First-principles data

* Ag7Ge [Fm-3m], +1% biaxial strain in the (001) plane, other dimensions held: r²SCAN DOS near EF (about ±0.2 eV) 0.267 states/eV per atom, energy relative to the unstrained structure 2.007 meV per atom, average in-plane stress (σxx + σyy)/2 (tensile > 0) 1.952 GPa
* Mn2Fe5In [I4/mmm, #139]: PBEsol+DMFT max. long-lived d moment (PM state) 2.383 μ_B, max. d-shell μ_inst 2.640 μ_B